Simulation summary

Crystal  Symmetry  Theory  r2SCAN gap with SOC [eV]
Sr2(SeO4)F2  C2/c, no. 15  r2SCAN + SOC  4.85